Calculated properties

Q: What does the study of a defect in DD-RSH-CAM (with r2SCAN+rVV10's lattice and size correction) give for H_i in rhombohedral Ca5Cd3O8 (R-3m, no. 166)?
A: The interstitial H donor level below the CBM (DD-RSH-CAM) is 0.33 eV, the defect acceptor ionization energy E_A − E_V from DD-RSH-CAM is 4.66 eV, the min(E_T − E_V, E_C − E_T) for the deepest defect level in DD-RSH-CAM is 0.33 eV and the DD-RSH-CAM defect formation energy of the +1 hydrogen interstitial at the valence band edge (relative to gaseous H2) is -2.27 eV.

Q: What does the study of a defect in DD-RSH-CAM (with r2SCAN+rVV10's lattice and size correction) give for H_i in orthorhombic Ca3O7Sn2 (Cmc21, no. 36)?
A: The interstitial H donor level below the CBM (DD-RSH-CAM) is 0.66 eV, the defect acceptor ionization energy E_A − E_V from DD-RSH-CAM is 5.38 eV, the min(E_T − E_V, E_C − E_T) for the deepest defect level in DD-RSH-CAM is 0.66 eV and the DD-RSH-CAM defect formation energy of the +1 hydrogen interstitial at the valence band edge (relative to gaseous H2) is -3.32 eV.

Q: What does the study of a defect in DD-RSH-CAM (with r2SCAN's lattice and size correction) give for H_i in monoclinic GeHgNa2O4 (Pc, no. 7)?
A: The interstitial H donor level below the CBM (DD-RSH-CAM) is 0.28 eV, the min(E_T − E_V, E_C − E_T) for the deepest defect level in DD-RSH-CAM is 0.28 eV and the DD-RSH-CAM defect formation energy of the +1 hydrogen interstitial at the valence band edge (relative to gaseous H2) is -3.39 eV.

Task: estimate the the study of a defect in DD-RSH-CAM (with r2SCAN+rVV10's lattice and size correction) result for H_i in orthorhombic InMgO5P (Pnma, no. 62).
Answer: interstitial H donor level below the CBM (DD-RSH-CAM) 1.52 eV, defect acceptor ionization energy E_A − E_V from DD-RSH-CAM 5.81 eV, min(E_T − E_V, E_C − E_T) for the deepest defect level in DD-RSH-CAM 1.52 eV and DD-RSH-CAM defect formation energy of the +1 hydrogen interstitial at the valence band edge (relative to gaseous H2) -3.64 eV

Q: What does the study of a defect in DD-RSH-CAM (with r2SCAN+rVV10's lattice and size correction) give for H_i in gamma-triphosphorus pentanitride (Imm2, no. 44)?
A: The interstitial H donor level below the CBM (DD-RSH-CAM) is 2.13 eV, the defect acceptor ionization energy E_A − E_V from DD-RSH-CAM is 2.93 eV, the min(E_T − E_V, E_C − E_T) for the deepest defect level in DD-RSH-CAM is 2.13 eV and the DD-RSH-CAM defect formation energy of the +1 hydrogen interstitial at the valence band edge (relative to gaseous H2) is -1.02 eV.

Q: What does the study of a defect in DD-RSH-CAM (with r2SCAN+rVV10's lattice and size correction) give for H_i in rhombohedral gallium fluoride?
A: The interstitial H donor level below the CBM (DD-RSH-CAM) is 2.57 eV, the defect acceptor ionization energy E_A − E_V from DD-RSH-CAM is 10.01 eV, the min(E_T − E_V, E_C − E_T) for the deepest defect level in DD-RSH-CAM is 2.57 eV and the DD-RSH-CAM defect formation energy of the +1 hydrogen interstitial at the valence band edge (relative to gaseous H2) is -6.71 eV.

Task: estimate the the study of a defect in DD-RSH-CAM (with r2SCAN+rVV10's lattice and size correction) result for H_i in monoclinic Pb3O4 (red lead) (P21/c, no. 14).
Answer: interstitial H donor level below the CBM (DD-RSH-CAM) 1.09 eV, defect acceptor ionization energy E_A − E_V from DD-RSH-CAM 2.78 eV, min(E_T − E_V, E_C − E_T) for the deepest defect level in DD-RSH-CAM 1.09 eV and DD-RSH-CAM defect formation energy of the +1 hydrogen interstitial at the valence band edge (relative to gaseous H2) -2.50 eV

Task: estimate the the study of a defect in DD-RSH-CAM (on r2SCAN+rVV10's structures) result for H_i in orthorhombic BiF3In2O3 (Pnma, no. 62).
Answer: interstitial H donor level below the CBM (DD-RSH-CAM) 1.06 eV, defect acceptor ionization energy E_A − E_V from DD-RSH-CAM 4.63 eV and min(E_T − E_V, E_C − E_T) for the deepest defect level in DD-RSH-CAM 1.06 eV

Q: What does the study of a defect in DD-RSH-CAM (with r2SCAN+rVV10's lattice and size correction) give for interstitial H in La2Sn2O7 (Fd-3m)?
A: The interstitial H donor level below the CBM (DD-RSH-CAM) is 0.97 eV, the defect acceptor ionization energy E_A − E_V from DD-RSH-CAM is 4.72 eV, the min(E_T − E_V, E_C − E_T) for the deepest defect level in DD-RSH-CAM is 0.97 eV and the DD-RSH-CAM defect formation energy of the +1 hydrogen interstitial at the valence band edge (relative to gaseous H2) is -2.76 eV.

Q: What does the study of a defect in DD-RSH-CAM (with r2SCAN's lattice and size correction) give for H_i in monoclinic Na2CN2 (disodium cyanamide) (C2/m, no. 12)?
A: The interstitial H donor level below the CBM (DD-RSH-CAM) is 2.30 eV, the defect acceptor ionization energy E_A − E_V from DD-RSH-CAM is 4.19 eV, the min(E_T − E_V, E_C − E_T) for the deepest defect level in DD-RSH-CAM is 2.30 eV and the DD-RSH-CAM defect formation energy of the +1 hydrogen interstitial at the valence band edge (relative to gaseous H2) is -1.77 eV.

Task: estimate the the study of a defect in DD-RSH-CAM (with r2SCAN's lattice and size correction) result for H_i in cubic Li3GaN2 (lithium gallium nitride) (Ia-3, no. 206).
Answer: interstitial H donor level below the CBM (DD-RSH-CAM) 1.42 eV, defect acceptor ionization energy E_A − E_V from DD-RSH-CAM 3.09 eV, min(E_T − E_V, E_C − E_T) for the deepest defect level in DD-RSH-CAM 1.42 eV and DD-RSH-CAM defect formation energy of the +1 hydrogen interstitial at the valence band edge (relative to gaseous H2) -1.06 eV

Task: estimate the a hydrogen-like model (on r2SCAN+rVV10's band mass) result for interstitial H in Li2Sn3O7 (P-1) (remark: a hydrogen-like estimate).
Answer: interstitial H donor level below the CBM (DD-RSH-CAM) 0.06 eV and min(E_T − E_V, E_C − E_T) for the deepest defect level in DD-RSH-CAM 0.06 eV